Calculated properties

Compound	Space group	System	Theory	Result
SrLa<sub>2</sub>MoO<sub>6</sub> (strontium lanthanum molybdenum oxide)	P2<sub>1</sub>/c, no. 14	-	r2SCAN+U	B<sub>0</sub> 132 GPa
Mg<sub>3</sub>VS<sub>4</sub> (magnesium vanadium sulfide)	P4/mmm, no. 123	-	HSE06	theoretical minimum direct band gap 2.95 eV
BiCaO<sub>6</sub>Sb	P312, no. 149	-	r2SCAN	mean atomic volume 14.1 Å³/atom
Rh2Sn3S3	R-3	-	r2SCAN+rVV10	E<sub>form</sub> -0.66 eV per atom
HfTa<sub>5</sub>C<sub>5</sub> (hafnium tantalum carbide)	C2/m, no. 12	-	r2SCAN	superconducting gap variation over the Fermi surface (r2SCAN) 64 %; ξ<sub>clean</sub> (r²SCAN) 490 nm; λ<sub>L</sub> (clean limit, r2SCAN) 61 nm; r2SCAN-calculated λ × mean-squared phonon energy 802 meV²; logarithmic average phonon frequency ω<sub>log</sub> in r2SCAN 24.3 meV; pair-breaking current density in the absence of defects 6 MA/cm²
FeSeS	P21/c	-	DD-r2SCANH with spin-orbit coupling	offset of the lowest direct gap above the band gap computed with DD-r²SCANH 0.45 eV
Lu<sub>2</sub>Bi<sub>2</sub>Ti<sub>3</sub>O<sub>12</sub> (lutetium bismuth titanium oxide)	P2<sub>1</sub>/c, no. 14	-	r2SCAN+U	mean atomic volume 12.2 Å³/atom
KCuO<sub>2</sub> (potassium copper oxide)	Immm, no. 71	temperature: 300	r2SCAN+U	c-axis lattice thermal conductivity at 300 K from the Boltzmann transport equation with r2SCAN+U 12.51 W/m-K